First-principles data

perovskite CrInO3; r²SCAN+U; electron occupation of the 2p subshell per oxygen atom: 5.0; normalized first moment of the occupied O 2p projected density of states about the VBM: -3.30 eV
Ca5GeSb2 (Pnma); r²SCAN+rVV10; electron occupation of the 4s subshell per germanium atom: 1.7; normalized first moment of the occupied Ge 4s projected density of states about the VBM: -7.31 eV; electron occupation of the 4p subshell per germanium atom: 4.5; normalized first moment of the occupied Ge 4p projected density of states about the VBM: -0.84 eV; electron occupation of the 5s subshell per antimony atom: 1.8; normalized first moment of the occupied Sb 5s projected density of states about the VBM: -8.62 eV
Cs2PbZn (Cmcm); r²SCAN; electron occupation of the 6p subshell per lead atom: 4.0; normalized first moment of the occupied Pb 6p projected density of states about the VBM: -1.05 eV
FePt3Ti (C2/c); r²SCAN; electron occupation of the 3d subshell per titanium atom: 2.8; centroid of the occupied Ti 3d PDOS (EF = 0): -2.58 eV; electron occupation of the 3d subshell per iron atom: 6.5; centroid of the occupied Fe 3d PDOS (EF = 0): -3.31 eV; electron occupation of the 5d subshell per platinum atom: 9.0; centroid of the occupied Pt 5d PDOS (EF = 0): -3.77 eV
C21H14IN (P-1); r²SCAN+rVV10; electron occupation of the 5p subshell per iodine atom: 4.9; normalized first moment of the occupied I 5p projected density of states about the VBM: -1.62 eV
Ba3CaTe4 (Cmmm); r²SCAN+rVV10; electron occupation of the 5p subshell per barium atom: 6.0; normalized first moment of the occupied Ba 5p projected density of states about the VBM: -12.57 eV; electron occupation of the 5s subshell per tellurium atom: 1.9; normalized first moment of the occupied Te 5s projected density of states about the VBM: -9.46 eV; electron occupation of the 5p subshell per tellurium atom: 5.4; normalized first moment of the occupied Te 5p projected density of states about the VBM: -1.12 eV
AgF (P21/m); r²SCAN; electron occupation of the 4d subshell per silver atom: 9.9; centroid of the occupied Ag 4d PDOS (EF = 0): -1.58 eV; electron occupation of the 2p subshell per fluorine atom: 5.7; centroid of the occupied F 2p PDOS (EF = 0): -3.99 eV
Y6Mn2In (Immm); r²SCAN; electron occupation of the 4d subshell per yttrium atom: 2.1; centroid of the occupied Y 4d PDOS (EF = 0): -1.22 eV; electron occupation of the 3d subshell per manganese atom: 5.6; centroid of the occupied Mn 3d PDOS (EF = 0): -2.92 eV; electron occupation of the 5s subshell per indium atom: 1.2; centroid of the occupied In 5s PDOS (EF = 0): -5.64 eV
C14H20O2S (P1); r²SCAN+rVV10; electron occupation of the 3p subshell per sulfur atom: 2.8; normalized first moment of the occupied S 3p projected density of states about the VBM: -4.81 eV
Ag2La3Ru (Immm); r²SCAN; electron occupation of the 4d subshell per silver atom: 9.8; centroid of the occupied Ag 4d PDOS (EF = 0): -5.22 eV
BiFMgO2 (P21/m); r²SCAN; electron occupation of the 6s subshell per bismuth atom: 1.7; normalized first moment of the occupied Bi 6s projected density of states about the VBM: -7.71 eV; electron occupation of the 6p subshell per bismuth atom: 1.4; normalized first moment of the occupied Bi 6p projected density of states about the VBM: -2.91 eV; electron occupation of the 2p subshell per oxygen atom: 5.2; normalized first moment of the occupied O 2p projected density of states about the VBM: -1.88 eV
BrK6O5Sb (F-43m); r²SCAN+rVV10; electron occupation of the 3p subshell per potassium atom: 6.0; normalized first moment of the occupied K 3p projected density of states about the VBM: -13.24 eV; electron occupation of the 5s subshell per antimony atom: 0.7; normalized first moment of the occupied Sb 5s projected density of states about the VBM: -7.99 eV; electron occupation of the 5p subshell per antimony atom: 1.2; normalized first moment of the occupied Sb 5p projected density of states about the VBM: -4.66 eV